Computed values

Within DFT (r2SCAN), an In atom (bonded to 5 O; 3.27 Å from the defect) at interstitial H (charge +1; as a hydroxyl; nearest metals Zn at 2.5 Å, In at 2.6 Å, Ga at 2.6 Å, In at 2.7 Å and In at 3.0 Å) in In-Ga-Zn oxide (amorphous, 4:1:1 metal atomic ratio) (remark: not checked against measurements; a learned potential made the glass; without the cell's charged background, about 0.2 eV higher per unit of positive charge; with the core hole its sign may differ) is found to have an In 1s binding energy shift in the initial-state approximation, relative to the In mean in the pristine film of -0.18 eV and an initial-state In 1s core-level shift (CLS) from the same atom's binding energy in the pristine structure of -0.37 eV.